formula & space group & method & remark & result \\
\hline
Ba2In3Ga4Ge & P-4m2 & r²SCAN & - & interband ε2 (3 eV) 16; interband ε2 (5 eV) 4.8 \\
tetragonal sodium osmium oxide NaOsO$_{4}$ & I4$_{1}$/a & r²SCAN & - & quadrupole coupling size (O) 4.44 MHz; highest NQR line (O) 1.22 MHz \\
monoclinic Cs$_{3}$HIBr & P2$_{1}$/m & r2SCAN+rVV10 & - & electron density of states mass 0.73 m_e; effective density of conduction states at 300 K 1.6e+19 per cm³; distance to the next conduction band 0.11 eV; hole mass 5.6 m_e; hole density of states mass 12 m_e; effective density of valence states at 300 K 1e+21 per cm³ \\
orthorhombic NiRh$_{2}$Ir$_{2}$ intermetallic & Immm & r²SCAN & - & states at the Fermi level 1.16 per eV per atom \\
tetragonal zirconium selenide Zr$_{2}$Se & P4/nmm & r²SCAN & - & mean Bader basin volume (Zr) 19.8 Å³; mean Bader basin volume (Se) 25.3 Å³ \\
tetragonal FePd$_{15}$Cu$_{4}$ intermetallic & P4/mmm & r²SCAN & - & mean Bader charge (Fe) 0.87 e; mean Bader charge (Pd) -0.14 e; mean Bader charge (Cu) 0.31 e \\
tetragonal Hf$_{3}$Co$_{2}$Cu intermetallic & P4/mmm & r²SCAN & metallic, and in good metals electrons carry most of the heat & bulk over shear modulus 2.01; longitudinal sound speed 4.43 km/s; transverse sound speed 2.42 km/s; mean sound speed 2.70 km/s; Debye temperature 318 K; minimum lattice thermal conductivity 0.81 W/(m K) \\
tetragonal palladium antimonide Pd$_{8}$Sb & I4/mmm & r²SCAN & metallic, and in good metals electrons carry most of the heat & bulk over shear modulus 4.99; longitudinal sound speed 4.38 km/s; transverse sound speed 1.74 km/s; mean sound speed 1.98 km/s; Debye temperature 236 K; minimum lattice thermal conductivity 0.71 W/(m K) \\
RhH2Cl6 & C2/c & r2SCAN+rVV10 & - & mean electron effective mass 16.00 electron masses \\
cubic magnesium indium selenide Mg$_{3}$InSe$_{4}$ & P-43m & r2SCAN+rVV10 & - & plasma frequency 2.30 eV; rms Fermi velocity 4.40 ×10⁵ m/s; resistivity times mean free path 41.4 ×10⁻¹⁶ Ω m² \\
trigonal cesium thallium titanium bromide CsTlTiBr$_{6}$ & P312 & r2SCAN+rVV10 & - & calculated least direct gap 1.71 eV; calculated band gap with spin-orbit coupling 1.55 eV \\
rhombohedral manganese tin fluoride MnSnF$_{6}$ & R-3 & r2SCAN+U & - & elastic constant (C11) 36.8 GPa; elastic constant (C12) -11.3 GPa; elastic constant (C13) 18.7 GPa; elastic constant (C33) 63.3 GPa; elastic constant (C44) 36.9 GPa; elastic constant (C14) -17.8 GPa \\